Calculated properties

According to r2SCAN, Ti2CoB2 (P4/mbm) has an occupation n_3d per Ti atom of 2.9, an occupied Ti 3d band center relative to the Fermi level of -2.35 eV, an occupation n_3d per Co atom of 7.7, an occupied Co 3d band center relative to the Fermi level of -2.47 eV, an occupation n_2p per B atom of 2.7 and an occupied B 2p band center relative to the Fermi level of -3.36 eV.
According to r2SCAN, AuPtScY (#99) (remark: metallic, and in good metals electrons carry most of the heat) has a K/G of 3.35, a speed of longitudinal sound waves of 3.90 km s⁻¹, a transverse elastic wave velocity vt of 1.80 km s⁻¹, an average sound velocity of 2.03 km s⁻¹, a Debye temp. of 222 K and a minimum lattice thermal conductivity of 0.56 W/m-K.
According to r2SCAN+rVV10, Br₆CsNaNb (#163) has a magnetization M of 0.11 Bohr magnetons per atom.
According to r2SCAN, LaMg₆Sr₅ (#71) has a compression modulus of 22 GPa.
At the r2SCAN level, TiRu4Al3 (I4/mmm) shows an average partial charge on titanium by Bader partitioning of 1.49 e, an average partial charge on ruthenium by Bader partitioning of -1.86 e and an average partial charge on aluminum by Bader partitioning of 1.98 e.
According to r2SCAN, ClCsF₃Sb (#121) has a shear modulus of 7.8 GPa, an E of 20.0 GPa, a Poisson's ratio of 0.29, a density of 4.02 g/cm^3, a bulk modulus of elasticity of 15.6 GPa and a Ranganathan–Ostoja-Starzewski anisotropy index of 0.46. As measured, ClCsF3Sb (I-42m) has a density of 3.98 g/cm³ (single crystal).
According to r2SCAN+rVV10, Rb2CaZrSe4 (P2/m) has an energy above the ground-state hull of 17 meV per atom, an atomization energy per atom of 4.34 eV/atom and a density of 4.41 g/cm^3.
According to r2SCAN+rVV10, C₁₄H₈N₂O₆U (#2) has an electron effective mass m* of 22.00 m_e.
At the r2SCAN level, Ac2PaPuN6 (P21/c) shows an electron effective mass for density of states calculations of 4.2 m_e, a conduction-band effective DOS at room temperature of 2.2e+20 cm⁻³, a gap to the next-higher conduction band in the same spin channel of 0.00 eV, a mh* of 1.3 m_e, a hole DOS effective mass of 1.4 m_e and an effective density of states at the valence band edge at room temperature of 4.2e+19 cm⁻³.
According to r2SCAN, MnNbRh₆ (#123) has a maximum integrated spin magnetization within an atomic sphere of 3.87 μ_B.
According to HSE06, rankinite (Ca₃O₇Si₂) has a theoretical direct band gap of 6.17 eV and a theoretical E_gap with SO coupling of 6.17 eV.
At the r2SCAN level, O₇RuY₃ (#38) shows a magnetization M of 0.00 Bohr magnetons per atom.